Q: What does HSE06 (partly with r2SCAN force constants) + T-matrix and Boltzmann transport give for interstitial Li in BN (F-43m) (charge +1, no free-carrier scattering, 1e20 defects/cm³) (remark: the same calculation in r2SCAN missed its lab check on dopants that give free carriers; the defect's scattering is probably a little low)?
A: The mean phonon-defect scattering rate at 3 THz (force-constant perturbation only) is 0.024 ns⁻¹, the mean phonon-defect scattering rate at 4 THz (force-constant perturbation only) is 0.080 ns⁻¹, the mean phonon-defect scattering rate at 6 THz (force-constant perturbation only) is 0.44 ns⁻¹, the mean phonon-defect scattering rate at 8 THz (force-constant perturbation only) is 1.4 ns⁻¹, the mean phonon-defect scattering rate at 12 THz (force-constant perturbation only) is 7.2 ns⁻¹ and the mean phonon-defect scattering rate at 16 THz (force-constant perturbation only) is 29 ns⁻¹.

Q: What does HSE06 (partly with r2SCAN force constants) + T-matrix and Boltzmann transport give for a substitutional Na impurity at the In site in rhombohedral indium gallium zinc oxide (#160) (ordered model, q = -2, n_def = 1×10²⁰ cm⁻³, without phonon-carrier scattering) (remark: the same calculation in r2SCAN missed its lab check on dopants that give free carriers; the defect's scattering is probably a little low; the change in the bonds probably reaches beyond the atoms calculated; the real, disordered material conducts heat much less well)?
A: The mean phonon-defect scattering rate at 0.5 THz (force-constant perturbation only) is 0.028 ns⁻¹, the mean phonon-defect scattering rate at 1 THz (force-constant perturbation only) is 0.41 ns⁻¹, the mean phonon-defect scattering rate at 1.5 THz (force-constant perturbation only) is 2.1 ns⁻¹, the mean phonon-defect scattering rate at 2 THz (force-constant perturbation only) is 54 ns⁻¹, the mean phonon-defect scattering rate at 3 THz (force-constant perturbation only) is 67 ns⁻¹ and the mean phonon-defect scattering rate at 4 THz (force-constant perturbation only) is 77 ns⁻¹.

Q: What does HSE06 (partly with r2SCAN force constants) + T-matrix and Boltzmann transport give for a substitutional W impurity at the Si site in 4H-silicon carbide (#186) (4H structure, k site of the Si sublattice, defect charge +2, 1e20 defects per cm³, phonon-carrier scattering excluded) (remark: the same calculation in r2SCAN missed its lab check on dopants that give free carriers; the defect's scattering is probably a little low; from a small supercell, whose images affect the defect strongly)?
A: The mean phonon-defect scattering rate at 2 THz (force-constant perturbation only) is 0.19 ns⁻¹, the mean phonon-defect scattering rate at 3 THz (force-constant perturbation only) is 0.95 ns⁻¹, the mean phonon-defect scattering rate at 4 THz (force-constant perturbation only) is 3.1 ns⁻¹, the mean phonon-defect scattering rate at 6 THz (force-constant perturbation only) is 17 ns⁻¹, the mean phonon-defect scattering rate at 8 THz (force-constant perturbation only) is 59 ns⁻¹ and the mean phonon-defect scattering rate at 12 THz (force-constant perturbation only) is 43 ns⁻¹.

Q: What does PBEsol (partly with r2SCAN force constants) + T-matrix and Boltzmann transport give for Ge on Ga's site in wurtzite GaN (P63mc) (charge +1, no free-carrier scattering, 1e20 defects/cm³) (remark: the same calculation in r2SCAN missed its lab check on dopants that give free carriers; the defect's scattering is probably a little low)?
A: The mean phonon-defect scattering rate at 1 THz (force-constant perturbation only) is 0.0032 ns⁻¹, the mean phonon-defect scattering rate at 1.5 THz (force-constant perturbation only) is 0.018 ns⁻¹, the mean phonon-defect scattering rate at 2 THz (force-constant perturbation only) is 0.061 ns⁻¹, the mean phonon-defect scattering rate at 3 THz (force-constant perturbation only) is 0.39 ns⁻¹, the mean phonon-defect scattering rate at 4 THz (force-constant perturbation only) is 2.1 ns⁻¹ and the mean phonon-defect scattering rate at 6 THz (force-constant perturbation only) is 9.4 ns⁻¹.

Q: What does HSE06 (partly with r2SCAN force constants) + T-matrix and Boltzmann transport give for a substitutional P impurity at the O site in monoclinic gallium oxide (O site (CN = 3, 2 tetrahedral Ga neighbors), Q = -1, P off-site after relaxation, w/o free-carrier scattering, defect conc. 1E20/cm3) (remark: the same calculation in r2SCAN missed its lab check on dopants that give free carriers; the defect's scattering is probably a little low; the longest shear waves are probably too slow)?
A: The mean phonon-defect scattering rate at 1 THz (force-constant perturbation only) is 1.8 ns⁻¹.

Q: What does PBEsol (partly with r2SCAN force constants) + T-matrix and Boltzmann transport give for a substitutional Mg dopant in cubic carbon (#227) (q = -2, n_def = 1 × 10²⁰ cm⁻³, no scattering by free carriers) (remark: the same calculation in r2SCAN missed its lab check on dopants that give free carriers; from a small supercell, whose images affect the defect strongly)?
A: The mean phonon-defect scattering rate at 4 THz (force-constant perturbation only) is 0.50 ns⁻¹, the mean phonon-defect scattering rate at 6 THz (force-constant perturbation only) is 2.9 ns⁻¹, the mean phonon-defect scattering rate at 8 THz (force-constant perturbation only) is 13 ns⁻¹, the mean phonon-defect scattering rate at 12 THz (force-constant perturbation only) is 320 ns⁻¹, the mean phonon-defect scattering rate at 16 THz (force-constant perturbation only) is 180 ns⁻¹ and the mean phonon-defect scattering rate at 24 THz (force-constant perturbation only) is 100 ns⁻¹.

Q: What does PBEsol (partly with r2SCAN force constants) + T-matrix and Boltzmann transport give for interstitial F in zinc-blende gallium arsenide (q = -1, n_def = 1 × 10²⁰ cm⁻³, no scattering by free carriers) (remark: the same calculation in r2SCAN missed its lab check on dopants that give free carriers; the defect's scattering is probably a little low)?
A: The mean phonon-defect scattering rate at 0.5 THz (force-constant perturbation only) is 0.052 ns⁻¹, the mean phonon-defect scattering rate at 1 THz (force-constant perturbation only) is 5.5 ns⁻¹, the mean phonon-defect scattering rate at 1.5 THz (force-constant perturbation only) is 25 ns⁻¹, the mean phonon-defect scattering rate at 2 THz (force-constant perturbation only) is 46 ns⁻¹, the mean phonon-defect scattering rate at 3 THz (force-constant perturbation only) is 28 ns⁻¹ and the mean phonon-defect scattering rate at 4 THz (force-constant perturbation only) is 9.8 ns⁻¹.

Task: estimate the HSE06 (partly with r2SCAN force constants) + T-matrix and Boltzmann transport result for Au on In's site in bixbyite In2O3 (Ia-3) (S6-symmetric In site, charge +2, no free-carrier scattering, 1e20 defects/cm³) (remark: the same calculation in r2SCAN missed its lab check on dopants that give free carriers; the defect's scattering is probably a little low).
Answer: mean phonon-defect scattering rate at 0.5 THz (force-constant perturbation only) 0.030 ns⁻¹, mean phonon-defect scattering rate at 1 THz (force-constant perturbation only) 0.41 ns⁻¹, mean phonon-defect scattering rate at 1.5 THz (force-constant perturbation only) 1.9 ns⁻¹, mean phonon-defect scattering rate at 2 THz (force-constant perturbation only) 5.7 ns⁻¹, mean phonon-defect scattering rate at 3 THz (force-constant perturbation only) 28 ns⁻¹ and mean phonon-defect scattering rate at 4 THz (force-constant perturbation only) 54 ns⁻¹

Task: estimate the PBEsol (partly with r2SCAN force constants) + T-matrix and Boltzmann transport result for a substitutional Ru impurity at the B site in cubic boron arsenide (q = +1, n_def = 1 × 10²⁰ cm⁻³, no scattering by free carriers) (remark: the same calculation in r2SCAN missed its lab check on dopants that give free carriers; from a small supercell, whose images affect the defect strongly).
Answer: mean phonon-defect scattering rate at 1.5 THz (force-constant perturbation only) 0.17 ns⁻¹, mean phonon-defect scattering rate at 2 THz (force-constant perturbation only) 0.57 ns⁻¹, mean phonon-defect scattering rate at 3 THz (force-constant perturbation only) 6.1 ns⁻¹, mean phonon-defect scattering rate at 4 THz (force-constant perturbation only) 100 ns⁻¹, mean phonon-defect scattering rate at 6 THz (force-constant perturbation only) 48 ns⁻¹ and mean phonon-defect scattering rate at 8 THz (force-constant perturbation only) 23 ns⁻¹

Task: estimate the PBEsol (partly with r2SCAN force constants) + T-matrix and Boltzmann transport result for a substitutional As impurity at the Sb site in cubic aluminum antimonide (neutral point defects, number density 1·10²⁰ cm⁻³) (remark: the same calculation in r2SCAN missed its lab check).
Answer: mean phonon-defect scattering rate at 0.5 THz (force-constant perturbation only) 0.0035 ns⁻¹, mean phonon-defect scattering rate at 1 THz (force-constant perturbation only) 0.10 ns⁻¹, mean phonon-defect scattering rate at 1.5 THz (force-constant perturbation only) 2.6 ns⁻¹, mean phonon-defect scattering rate at 2 THz (force-constant perturbation only) 18 ns⁻¹ and mean phonon-defect scattering rate at 3 THz (force-constant perturbation only) 15 ns⁻¹

Task: estimate the r2SCAN + T-matrix and Boltzmann transport result for a substitutional Pd impurity at the Ge site in zinc-blende Ge₀.₅Si₀.₅ (modeled as ordered, uncharged defects at 1E20/cm³) (remark: this method missed its lab check; rough, as its electronic state depends on the k-points; the real, disordered material conducts heat much less well; rough, as an atom is too loosely held to be harmonic).
Answer: mean phonon-defect scattering rate at 0.5 THz (force-constant perturbation only) 10 ns⁻¹, mean phonon-defect scattering rate at 1 THz (force-constant perturbation only) 140 ns⁻¹, mean phonon-defect scattering rate at 1.5 THz (force-constant perturbation only) 40 ns⁻¹, mean phonon-defect scattering rate at 2 THz (force-constant perturbation only) 93 ns⁻¹, mean phonon-defect scattering rate at 3 THz (force-constant perturbation only) 76 ns⁻¹ and mean phonon-defect scattering rate at 4 THz (force-constant perturbation only) 77 ns⁻¹

Q: What does PBEsol (partly with r2SCAN force constants) + T-matrix and Boltzmann transport give for Ti on In's site in zinc-blende InP (F-43m) (charge +1, no free-carrier scattering, 1e20 defects/cm³) (remark: the same calculation in r2SCAN missed its lab check on dopants that give free carriers; the defect's scattering is probably a little low)?
A: The mean phonon-defect scattering rate at 0.5 THz (force-constant perturbation only) is 0.082 ns⁻¹, the mean phonon-defect scattering rate at 1 THz (force-constant perturbation only) is 2.5 ns⁻¹, the mean phonon-defect scattering rate at 1.5 THz (force-constant perturbation only) is 24 ns⁻¹, the mean phonon-defect scattering rate at 2 THz (force-constant perturbation only) is 51 ns⁻¹ and the mean phonon-defect scattering rate at 3 THz (force-constant perturbation only) is 4.5 ns⁻¹.

Task: estimate the HSE06 (partly with r2SCAN force constants) + T-matrix and Boltzmann transport result for Sb on Zn's site in wurtzite ZnO (P63mc) (charge +3, no free-carrier scattering, 1e20 defects/cm³) (remark: the same calculation in r2SCAN missed its lab check on dopants that give free carriers; the defect's scattering is probably a little low; the change in the bonds probably reaches beyond the atoms calculated; the longest shear waves are probably too slow).
Answer: mean phonon-defect scattering rate at 0.5 THz (force-constant perturbation only) 0.14 ns⁻¹ and mean phonon-defect scattering rate at 1 THz (force-constant perturbation only) 1.7 ns⁻¹

Task: estimate the PBEsol (partly with r2SCAN force constants) + T-matrix and Boltzmann transport result for a substitutional La impurity at the Al site in alpha-alumina (#167) (neutral charge state, relaxed off-site La, defect density 1e20 cm^-3) (remark: the same calculation in r2SCAN missed its lab check).
Answer: mean phonon-defect scattering rate at 2 THz (force-constant perturbation only) 0.58 ns⁻¹, mean phonon-defect scattering rate at 3 THz (force-constant perturbation only) 3.2 ns⁻¹, mean phonon-defect scattering rate at 4 THz (force-constant perturbation only) 12 ns⁻¹, mean phonon-defect scattering rate at 6 THz (force-constant perturbation only) 130 ns⁻¹, mean phonon-defect scattering rate at 8 THz (force-constant perturbation only) 160 ns⁻¹ and mean phonon-defect scattering rate at 12 THz (force-constant perturbation only) 210 ns⁻¹

Task: estimate the HSE06 (partly with r2SCAN force constants) + T-matrix and Boltzmann transport result for a substitutional Ga dopant in diamond cubic silicon (#227) (q = -1, n_def = 1 × 10²⁰ cm⁻³, no scattering by free carriers) (remark: the same calculation in r2SCAN missed its lab check on dopants that give free carriers).
Answer: mean phonon-defect scattering rate at 1 THz (force-constant perturbation only) 0.0081 ns⁻¹, mean phonon-defect scattering rate at 1.5 THz (force-constant perturbation only) 0.042 ns⁻¹, mean phonon-defect scattering rate at 2 THz (force-constant perturbation only) 0.14 ns⁻¹, mean phonon-defect scattering rate at 3 THz (force-constant perturbation only) 1.6 ns⁻¹, mean phonon-defect scattering rate at 4 THz (force-constant perturbation only) 24 ns⁻¹ and mean phonon-defect scattering rate at 6 THz (force-constant perturbation only) 24 ns⁻¹

Q: What does r2SCAN + T-matrix and Boltzmann transport give for a substitutional Zn impurity at the Ga site in zinc-blende gallium antimonide (#216) (q = -1, n_def = 1 × 10²⁰ cm⁻³, no scattering by free carriers) (remark: this method missed its lab check on dopants that give free carriers; the defect's scattering is probably a little low)?
A: The mean phonon-defect scattering rate at 0.5 THz (force-constant perturbation only) is 0.0084 ns⁻¹, the mean phonon-defect scattering rate at 1 THz (force-constant perturbation only) is 0.21 ns⁻¹, the mean phonon-defect scattering rate at 1.5 THz (force-constant perturbation only) is 3.7 ns⁻¹, the mean phonon-defect scattering rate at 2 THz (force-constant perturbation only) is 7.2 ns⁻¹ and the mean phonon-defect scattering rate at 3 THz (force-constant perturbation only) is 0.39 ns⁻¹.